Calculated properties

Within LAK, Na2LiAg3C6 (R32) is found to have a heat of formation of 0.2 eV atom⁻¹.
Within vdW-DF3-opt1, ordered Ga<sub>0.625</sub>Al<sub>0.375</sub>Te<sub>0.125</sub>Se<sub>0.875</sub> (No. 156) (remark: doubtful: it includes the strain energy of another functional's geometry) is found to have a heat of formation of -0.6 eV atom⁻¹.
Within PBEsol, ordered Mg<sub>0.125</sub>Cd<sub>0.875</sub>O (No. 8) is found to have a heat of formation of -1.2 eV atom⁻¹.
Ca1 F6 Ni1 (No. 148) was studied in r2SCAN, where its heat of formation equals -2.7 eV atom⁻¹.
Ag1 La5 S8 (No. 82) was studied in PBEsol, where its heat of formation equals -2.0 eV atom⁻¹.
Ni1 O3 Pt3 S5 Sr1 (No. 8) was studied in PBEsol, where its heat of formation equals -0.7 eV atom⁻¹.
Within HSE06, TiTa4Mn5 (P4/mmm) is found to have a heat of formation of 0.4 eV atom⁻¹.
AlMoIrRh (Pmmm) was studied in PBEsol, where its heat of formation equals -0.3 eV atom⁻¹.
Sr3Ga2O6 (I4/mmm) was studied in LAK (remark: doubtful: it includes the strain energy of another functional's geometry), where its heat of formation equals -2.7 eV atom⁻¹.
Within MACE-MPA-0+D3(BJ) (machine-learned potential), Bi4 Hf1 Pt4 Zr2 (No. 40) is found to have a heat of formation of -0.6 eV atom⁻¹.
Mn2 Nb1 Sc1 (No. 123) was studied in PBEsol, where its heat of formation equals 0.0 eV atom⁻¹.
Within PBEsol, C2 Ta1 W2 (No. 194) is found to have a heat of formation of 0.0 eV atom⁻¹.
Al1 Cr2 Lu1 O6 (No. 146) was studied in WC (remark: doubtful: it includes the strain energy of another functional's geometry), where its heat of formation equals -2.8 eV atom⁻¹.
Se2 Ti1 (No. 166) was studied in rev-vdW-DF2, where its heat of formation equals -1.1 eV atom⁻¹.
Mo3 V2 W2 (No. 12) was studied in HSE06 (remark: doubtful: it includes the strain energy of another functional's geometry), where its heat of formation equals -0.1 eV atom⁻¹.
Ca2CuGa3Al4 (P-4m2) was studied in PBEsol, where its heat of formation equals -0.3 eV atom⁻¹.
C4 Ge4 Nb1 Si6 Sn1 (No. 38) was studied in r2SCAN, where its heat of formation equals 0.3 eV atom⁻¹.
Pt2 S2 Se4 Zr1 (No. 156) was studied in r2SCAN+D3(BJ), where its heat of formation equals -0.9 eV atom⁻¹.
Within MACE-MPA-0 (machine-learned potential), Au1 Cr1 Zr2 (No. 123) is found to have a heat of formation of -0.2 eV atom⁻¹.
Within SevenNet-l3i5 (machine-learned potential), Mo1 Pd3 Rh5 (No. 44) is found to have a heat of formation of -0.1 eV atom⁻¹.
CoPtRu2Si5 (P3m1) was studied in PBEsol (remark: doubtful: it relaxed to a cell whose proportions differ from the given one's by over 8%), where its heat of formation equals -0.4 eV atom⁻¹.
Al4 Cu1 Ir5 (No. 123) was studied in HSE06 (remark: doubtful: it includes the strain energy of another functional's geometry), where its heat of formation equals -1.0 eV atom⁻¹.
Lu1 O1 Si1 (No. 166) was studied in MACE-MPA-0 (machine-learned potential), where its heat of formation equals -2.3 eV atom⁻¹.
Within HSE06, Br6 In1 Tl1 (No. 148) (remark: doubtful: it includes the strain energy of another functional's geometry) is found to have a heat of formation of -0.7 eV atom⁻¹.